Formula; Space group; Functional; Result
RhIr2Ga4; I4/mmm; r2SCAN; "absorption cross section per unit volume of a small sphere in water from 400 to 700 nm 18 μm²/μm³; absorption cross section per unit volume of a small sphere in water from 700 to 1350 nm 7.1 μm²/μm³"
orthorhombic CaAuZn₂Ga; Imm2, no. 44; r2SCAN; "imaginary part of the dielectric constant due to interband transitions at 0.5 eV 67; imaginary part of the dielectric constant due to interband transitions at 0.75 eV 27; imaginary part of the dielectric constant due to interband transitions at 1 eV 26; imaginary part of the dielectric constant due to interband transitions at 1.25 eV 26; imaginary part of the dielectric constant due to interband transitions at 1.5 eV 23; imaginary part of the dielectric constant due to interband transitions at 2 eV 15"
Ba2PaIrO6; Fm-3m; r2SCAN; E(VB) − E(VB−1) 0.00 eV
triclinic C₂₆H₃₁NO₄; P1, no. 1; r2SCAN+rVV10; "n(C 2p) per atom summed over filled states 2.8; C 2p-band center vs. VBM (occupied states) -5.11 eV; n(H 1s) per atom summed over filled states 0.7; H 1s-band center vs. VBM (occupied states) -5.51 eV; n(O 2p) per atom summed over filled states 4.3; O 2p-band center vs. VBM (occupied states) -4.42 eV"
LaNiB3O7; Cmme; r2SCAN+U; "n(B 2p) per atom summed over filled states 1.0; B 2p-band center vs. VBM (occupied states) -6.21 eV; n(O 2p) per atom summed over filled states 4.9; O 2p-band center vs. VBM (occupied states) -3.91 eV"
V6O11; P-1; r2SCAN+U; "mean Bader charge on vanadium atoms 2.13 e; mean Bader charge on oxygen atoms -1.16 e"
orthorhombic Hf₂Rh₃Pd₃; Pmmm, no. 47; r2SCAN; "volume dependence of the magnetic moment, ∂ln m/∂ln V 5.67; B 212 GPa"
La2Pd3Zn4Al; P-4m2; r2SCAN; theoretical Eg 0.0 eV
cubic RhIrGa₂; Fm3̄m, no. 225; r2SCAN; "Rh 4d contribution to N(EF) in states per eV per Rh atom 0.64; Ir 5d contribution to N(EF) in states per eV per Ir atom 0.46; Ga 4s contribution to N(EF) in states per eV per Ga atom 0.064; Ga 4p contribution to N(EF) in states per eV per Ga atom 0.13"
tetragonal CrNi₃Rh₁₂; P4/mmm, no. 123; r2SCAN; "plasma energy 6.18 eV; vF,rms 4.57 ×10⁵ m/s; bulk resistivity × electron mean free path 6.31 ×10⁻¹⁶ Ω m²; minimum plasma frequency 5.68 eV; largest principal plasma frequency 6.41 eV; figure of merit ρλ along the optimal transport axis 5.87 ×10⁻¹⁶ Ω m²"
LiBi2PdO6; R3; r2SCAN shifted to the HSE06 gap; "real part of the refractive index at 589 nm with the electric field perpendicular to c 3.23; refractive index nc at 589 nm 2.66"
tetragonal BaCaMn₂O₅; P4/mmm, no. 123; r2SCAN+U; magnetic moment 0.0 μB per atom
orthorhombic WMoCo; Fddd, no. 70; r2SCAN; "W 5d contribution to N(EF) in states per eV per W atom 0.56; Mo 4d contribution to N(EF) in states per eV per Mo atom 0.68; Co 3d contribution to N(EF) in states per eV per Co atom 0.64"
orthorhombic Ba₂AuAs₃; Fmmm, no. 69; r2SCAN+rVV10; "n(Ba 5p) per atom summed over filled states 6.0; centre of gravity of the occupied Ba 5p states with respect to the Fermi energy -13.63 eV; n(Au 5d) per atom summed over filled states 9.6; centre of gravity of the occupied Au 5d states with respect to the Fermi energy -5.00 eV; n(As 4s) per atom summed over filled states 1.8; centre of gravity of the occupied As 4s states with respect to the Fermi energy -10.71 eV"
triclinic MnIn₂SeS₃; P1, no. 1; r2SCAN+rVV10; energy separation to the next valence band of the same spin 0.10 eV
orthorhombic LaIrCuAl₅; Imm2, no. 44; r2SCAN; bulk elastic modulus 102 GPa